First-principles data

r2SCAN meta-GGA gives a neutral Sn-on-Zn antisite in CsKZnSn in P21/m (32-atom cell, from the pure elements) a defect formation energy of 0.36 eV.